Simulation summary

formula, case, theory, remark, result
a-HfO₂ surface covered with fluorine at 6.7 atoms/nm², "reaction F* + MoOCl4 → Cl* + MoOFCl3, 1.19 nm² cell, gas at 10 Pa", transition-state theory on HSE06-D3(BJ)//r2SCAN+rVV10, r2SCAN+rVV10 missed its lab check on sticking probabilities; one patch of a glass that a learned potential made; the slab has a lower form; with estimated vibrations, Arrhenius E_a of the reaction from the adsorbed state at 250 °C 1.27 eV; log10 of the rate constant from the adsorbed state in s⁻¹ at 250 °C 0.6; log10 of the rate constant of the reverse reaction in s⁻¹ at 250 °C 2.8; log10 of the reaction probability at 250 °C -1.3
"β-Si3N4(0001) with 6.0 OH and 6.0 NH per nm², carrying the product of O-H* + RuCpEt(CO)2 → O-Ru(C5H5)(CO)2* + C2H6", "H2 adsorbed, 1.50 nm² cell", transition-state theory on r2SCAN+rVV10, not checked against measurements; the slab has a lower form, log10(A_des / s⁻¹) for molecular desorption at 250 °C 12.8; log10 of the molecular desorption rate constant in s⁻¹ at 250 °C 13.0; log10 of the molecular desorption rate constant in s⁻¹ at 350 °C 12.9; log10 of the molecular desorption rate constant in s⁻¹ at 450 °C 12.9
"Si(100)-(2×1), with one H on each dimer atom, carrying the product of MoOCl4 → MoOCl3* + Cl* (opening one of the surface's Si-Si bonds)", "reaction MoCl3(μ-O)* + H2 → MoHCl2(μ-O)* + HCl, 1.18 nm² cell, gas at 10 Pa", transition-state theory on HSE06-D3(BJ)//r2SCAN+rVV10, not checked against measurements; other bonds change too; the precursor's own reaction is doubtful, "Arrhenius activation energy for product desorption into the gas phase at 250 °C 0.27 eV; lg(k_des/s⁻¹) for gaseous product desorption, T = 250 °C 12.0"
a-SiO₂ (4.1 OH/nm²), "trihydrido(trimethylamine)aluminium adsorbed on a full inhibitor layer of (dimethylamino)trimethylsilane (bound by SiMe3(NMe2) + H* → SiC3H9* + C2H7N; 2.8 per nm²), 1.45 nm² cell", transition-state theory on r2SCAN+rVV10, not checked against measurements; one patch of a glass that a learned potential made; the slab has a lower form; with estimated vibrations, log10 of the molecular desorption rate constant in s⁻¹ at 150 °C 12.6
clean (100)-oriented TiN surface, "Mo(CO)6 adsorbed on a full inhibitor layer of 3-hexyne (bound by hexyne → C6H9* + ½ H2; 2.8 per nm²), less one molecule per cell,, 1.78 nm² cell, gas at 10 Pa", transition-state theory on optB88-vdW//r2SCAN+rVV10, not checked against measurements; with estimated vibrations, "log10(θ) at adsorption-desorption equilibrium for the intact molecule, 250 °C, reactions ignored -6.6"
bare tungsten(110), "H2 adsorbed on a full inhibitor layer of butyl(dimethylamino)dimethylsilane (bound by SiMe2(nBu)(NMe2) → SiC8H20N* + ½ H2; 2.0 per nm²), 1.48 nm² cell", rev-vdW-DF2//r2SCAN+rVV10, r2SCAN+rVV10 missed its lab check on layers' densities and losses, "molecular E_ads, negative for exothermic adsorption -0.10 eV"
bare copper(111), "reaction HfCp(OMe)3 → Hf(C5H5)(OMe)2* + OMe* (HfCp(OMe)3 = (cyclopentadienyl)trimethoxohafnium) at a full inhibitor layer of butanethiol (bound by BuSH → C4H9S* + ½ H2; 6.1 per nm²), less one molecule per cell,, 1.48 nm² cell", r2SCAN+rVV10, "not checked against measurements; the inhibitors move aside, over an unknown barrier", "ΔE_TS (vs. separated reactants) 1.93 eV; activation barrier from the adsorbed state 2.76 eV; shift of the transition-state energy by the inhibitor, inhibited less uninhibited surface, each at its best site 2.68 eV"
amorphous TiO₂ with 4.1 OH per nm² after the reaction O-H* + Ru(C₆H₆)(chd) → O-Ru(C₆H₆)(chd·H)*, "H2 adsorbed, 1.46 nm² cell", transition-state theory on optB88-vdW//r2SCAN+rVV10, not checked against measurements; one patch of a glass that a learned potential made, "E_a(molecular desorption, 250 °C) in the Arrhenius rate law 0.04 eV; log10 of the molecular desorption rate constant in s⁻¹ at 150 °C 12.5; log10 of the molecular desorption rate constant in s⁻¹ at 250 °C 12.6; log10 of the molecular desorption rate constant in s⁻¹ at 350 °C 12.6; log10 of the molecular desorption rate constant in s⁻¹ at 450 °C 12.6"
Ru(0001) with 1 ML of H in fcc hollow sites, "bis(cyclopentadienyl)ruthenium adsorbed, 1.01 nm² cell", RPBE//r2SCAN+rVV10, not checked against measurements, "molecular E_ads, negative for exothermic adsorption 0.25 eV"
"amorphous MoO₃ with an OH density of 4.1 nm⁻², as a model of native Mo oxide", "reaction [C4H9S]* + Ru(tmm)(CO)3 → [C4H9S]Ru(tmm)(CO)2* + CO (Ru(tmm)(CO)3 = tricarbonyl(trimethylenemethane)ruthenium) at a full inhibitor layer of butanethiol (bound by BuSH + OH* → C4H9S* + H2O; 4.1 per nm²), less one molecule per cell,, 1.46 nm² cell, gas at 10 Pa", transition-state theory on r2SCAN+rVV10, "not checked against measurements; from a constrained structure, not a true saddle; one patch of a glass that a learned potential made; with estimated vibrations", "common logarithm of the net per-site reaction rate in s⁻¹ at 150 °C, competition from other reactions ignored -15.3; common logarithm of the net per-site reaction rate in s⁻¹ at 250 °C, competition from other reactions ignored -12.5; common logarithm of the net per-site reaction rate in s⁻¹ at 350 °C, competition from other reactions ignored -10.6"
bare Mo(110), "reaction HfCp2Me2 → HfC6H8* + C5H5* + CH3* (in which further bonds part too; HfCp2Me2 = bis(cyclopentadienyl)dimethylhafnium), 1.12 nm² cell", r2SCAN+rVV10, other bonds change too; the saddle covers only part of the step, Hf-C interatomic distance at the TS geometry (min. of 5 bonds broken in the reaction) 2.49 angstrom; longest hafnium–carbon distance in the transition state among the 5 such bonds broken in the reaction 3.38 angstrom; minimum possible magnitude of the transition state's imaginary frequency 46 cm⁻¹; ZPE correction to E_TS (reference: separated reactants) -0.25 eV